Compound; Symmetry; System; Method; Calculated band gap [eV]; experiment
CeGa₂(11-20) surface; #191; 4.2 Å film; HSE06 hybrid DFT; 0.00; bulk CeGa2 (AlB2 type, P6/mmm): band gap 0 eV (a metal, no gap)